First-principles data

PBEsol gives BeZn2S3 (R3m) (remark: without LO-TO splitting) a top zone-centre optical mode of 585 1/cm.

PBEsol predicts that GeTe2 (Fdd2, orthorhombic) (remark: without LO-TO splitting) has a top zone-centre optical mode of 251 1/cm.